Simulation summary

| Compound | Case | Theory | Remark | Sulfur 2p3/2 core-electron binding energy shift (ΔCEBE) from S bonded to 2 H in gaseous H2S [eV] | S 2p3/2 CLS in the initial-state approximation, relative to S bonded to 2 H in an isolated H2S molecule [eV] | Electronic relaxation part of the sulfur 2p3/2 XPS shift, referenced to S attached to 2 H in H2S vapour [eV] |
|---|---|---|---|---|---|---|
| (101) surface of α-cristobalite SiO2 with a single-silanol density of 4.9 nm⁻² | S atom (in C8H19MoN2S; bonded to H and Mo; accepting an H bond from O) of the adsorbed product of the step O-Mo(NtBu)2(NMe2)* + H2S → O-Mo(NtBu)2(SH)* + HNMe2 (earlier: Mo(NtBu)2(NMe2)2 binds at O-H and loses NMe2 as HNMe2), coverage 0.61 per nm² | r²SCAN ΔSCF on r²SCAN+rVV10 geometries | not checked against measurements; the product may have lower forms | -2.06 | 0.10 | -2.16 |